Q: What does a learned potential, on slabs that it relaxed and DFT didn't give for Hf2CH [No. 156] (face: (0 0 1))?
A: The Wulff-averaged surface energy from slabs optimized by a machine learning interatomic potential without DFT relaxation is 1.96 J/m², the relative area of the predominant {hkl} family on the equilibrium crystal shape (ECS), from MLIP-optimized slabs without DFT reoptimization is 72 %, the flatness of the Wulff polyhedron based on surface slabs relaxed only with a machine-learned force field is 1.32, the equilibrium morphology elongation (slabs optimised with an ML potential, not with DFT) is 1, the sphericity Ψ of the Wulff construction from slabs optimized with a machine-learned interatomic potential and not with DFT is 0.84 and the area fraction of {001} facets in the Wulff shape (MLIP-relaxed slabs, no DFT relaxation) is 26 %.

Q: What does a learned potential, on slabs that it relaxed and DFT didn't give for monoclinic Dy2O3?
A: The Wulff-averaged surface energy from slabs optimized by a machine learning interatomic potential without DFT relaxation is 1.11 J/m², the relative area of the predominant {hkl} family on the equilibrium crystal shape (ECS), from MLIP-optimized slabs without DFT reoptimization is 26 %, the flatness of the Wulff polyhedron based on surface slabs relaxed only with a machine-learned force field is 1.28, the equilibrium morphology elongation (slabs optimised with an ML potential, not with DFT) is 1.01 and the sphericity Ψ of the Wulff construction from slabs optimized with a machine-learned interatomic potential and not with DFT is 0.89.

Q: What does a learned potential, on slabs that it relaxed and DFT didn't give for Y5I [P-3m1] (face: (0 0 1))?
A: The Wulff-averaged surface energy from slabs optimized by a machine learning interatomic potential without DFT relaxation is 0.71 J/m², the relative area of the predominant {hkl} family on the equilibrium crystal shape (ECS), from MLIP-optimized slabs without DFT reoptimization is 45 %, the flatness of the Wulff polyhedron based on surface slabs relaxed only with a machine-learned force field is 2.03, the equilibrium morphology elongation (slabs optimised with an ML potential, not with DFT) is 1, the sphericity Ψ of the Wulff construction from slabs optimized with a machine-learned interatomic potential and not with DFT is 0.85 and the area fraction of {001} facets in the Wulff shape (MLIP-relaxed slabs, no DFT relaxation) is 45 %.

Task: estimate the a learned potential, on slabs that it relaxed and DFT didn't result for Li2EuS2 [P-3m1].
Answer: Wulff-averaged surface energy from slabs optimized by a machine learning interatomic potential without DFT relaxation 0.47 J/m², relative area of the predominant {hkl} family on the equilibrium crystal shape (ECS), from MLIP-optimized slabs without DFT reoptimization 79 %, flatness of the Wulff polyhedron based on surface slabs relaxed only with a machine-learned force field 1.17, equilibrium morphology elongation (slabs optimised with an ML potential, not with DFT) 1 and sphericity Ψ of the Wulff construction from slabs optimized with a machine-learned interatomic potential and not with DFT 0.84

Task: estimate the a learned potential, on slabs that it relaxed and DFT didn't result for NdKTe4 [No. 125] (face: (0 0 1)).
Answer: Wulff-averaged surface energy from slabs optimized by a machine learning interatomic potential without DFT relaxation 0.49 J/m², relative area of the predominant {hkl} family on the equilibrium crystal shape (ECS), from MLIP-optimized slabs without DFT reoptimization 38 %, flatness of the Wulff polyhedron based on surface slabs relaxed only with a machine-learned force field 1.47, equilibrium morphology elongation (slabs optimised with an ML potential, not with DFT) 1, sphericity Ψ of the Wulff construction from slabs optimized with a machine-learned interatomic potential and not with DFT 0.94 and area fraction of {001} facets in the Wulff shape (MLIP-relaxed slabs, no DFT relaxation) 23 %

Task: estimate the a learned potential, on slabs that it relaxed and DFT didn't result for Sm2O3 [No. 167].
Answer: Wulff-averaged surface energy from slabs optimized by a machine learning interatomic potential without DFT relaxation 1.18 J/m², relative area of the predominant {hkl} family on the equilibrium crystal shape (ECS), from MLIP-optimized slabs without DFT reoptimization 58 %, flatness of the Wulff polyhedron based on surface slabs relaxed only with a machine-learned force field 1, equilibrium morphology elongation (slabs optimised with an ML potential, not with DFT) 1.08 and sphericity Ψ of the Wulff construction from slabs optimized with a machine-learned interatomic potential and not with DFT 0.93

Q: What does a learned potential, on slabs that it relaxed and DFT didn't give for TiScSb [No. 63]?
A: The Wulff-averaged surface energy from slabs optimized by a machine learning interatomic potential without DFT relaxation is 1.10 J/m², the relative area of the predominant {hkl} family on the equilibrium crystal shape (ECS), from MLIP-optimized slabs without DFT reoptimization is 43 %, the flatness of the Wulff polyhedron based on surface slabs relaxed only with a machine-learned force field is 1.73, the equilibrium morphology elongation (slabs optimised with an ML potential, not with DFT) is 1 and the sphericity Ψ of the Wulff construction from slabs optimized with a machine-learned interatomic potential and not with DFT is 0.85.

Task: estimate the a learned potential, on slabs that it relaxed and DFT didn't result for BaSnF4 [P4/nmm].
Answer: Wulff-averaged surface energy from slabs optimized by a machine learning interatomic potential without DFT relaxation 0.20 J/m², relative area of the predominant {hkl} family on the equilibrium crystal shape (ECS), from MLIP-optimized slabs without DFT reoptimization 58 %, flatness of the Wulff polyhedron based on surface slabs relaxed only with a machine-learned force field 4.14, equilibrium morphology elongation (slabs optimised with an ML potential, not with DFT) 1 and sphericity Ψ of the Wulff construction from slabs optimized with a machine-learned interatomic potential and not with DFT 0.68

Task: estimate the a learned potential, on slabs that it relaxed and DFT didn't result for Y2CaCF4 [No. 166].
Answer: Wulff-averaged surface energy from slabs optimized by a machine learning interatomic potential without DFT relaxation 0.66 J/m², relative area of the predominant {hkl} family on the equilibrium crystal shape (ECS), from MLIP-optimized slabs without DFT reoptimization 53 %, flatness of the Wulff polyhedron based on surface slabs relaxed only with a machine-learned force field 2.05, equilibrium morphology elongation (slabs optimised with an ML potential, not with DFT) 1 and sphericity Ψ of the Wulff construction from slabs optimized with a machine-learned interatomic potential and not with DFT 0.78

Q: What does a learned potential, on slabs that it relaxed and DFT didn't give for Y3S2F5 [No. 166]?
A: The Wulff-averaged surface energy from slabs optimized by a machine learning interatomic potential without DFT relaxation is 0.73 J/m², the relative area of the predominant {hkl} family on the equilibrium crystal shape (ECS), from MLIP-optimized slabs without DFT reoptimization is 71 %, the flatness of the Wulff polyhedron based on surface slabs relaxed only with a machine-learned force field is 1, the equilibrium morphology elongation (slabs optimised with an ML potential, not with DFT) is 1.57 and the sphericity Ψ of the Wulff construction from slabs optimized with a machine-learned interatomic potential and not with DFT is 0.86.

Q: What does a learned potential, on slabs that it relaxed and DFT didn't give for TmKS2 [No. 166]?
A: The Wulff-averaged surface energy from slabs optimized by a machine learning interatomic potential without DFT relaxation is 0.54 J/m², the relative area of the predominant {hkl} family on the equilibrium crystal shape (ECS), from MLIP-optimized slabs without DFT reoptimization is 85 %, the flatness of the Wulff polyhedron based on surface slabs relaxed only with a machine-learned force field is 1, the equilibrium morphology elongation (slabs optimised with an ML potential, not with DFT) is 1 and the sphericity Ψ of the Wulff construction from slabs optimized with a machine-learned interatomic potential and not with DFT is 0.84.

Q: What does a learned potential, on slabs that it relaxed and DFT didn't give for TlZr2N [No. 166]?
A: The Wulff-averaged surface energy from slabs optimized by a machine learning interatomic potential without DFT relaxation is 1.58 J/m², the relative area of the predominant {hkl} family on the equilibrium crystal shape (ECS), from MLIP-optimized slabs without DFT reoptimization is 82 %, the flatness of the Wulff polyhedron based on surface slabs relaxed only with a machine-learned force field is 1, the equilibrium morphology elongation (slabs optimised with an ML potential, not with DFT) is 1.13 and the sphericity Ψ of the Wulff construction from slabs optimized with a machine-learned interatomic potential and not with DFT is 0.87.

Q: What does a learned potential, on slabs that it relaxed and DFT didn't give for LuSF [No. 87]?
A: The Wulff-averaged surface energy from slabs optimized by a machine learning interatomic potential without DFT relaxation is 0.51 J/m², the relative area of the predominant {hkl} family on the equilibrium crystal shape (ECS), from MLIP-optimized slabs without DFT reoptimization is 68 %, the flatness of the Wulff polyhedron based on surface slabs relaxed only with a machine-learned force field is 1, the equilibrium morphology elongation (slabs optimised with an ML potential, not with DFT) is 1.44 and the sphericity Ψ of the Wulff construction from slabs optimized with a machine-learned interatomic potential and not with DFT is 0.86.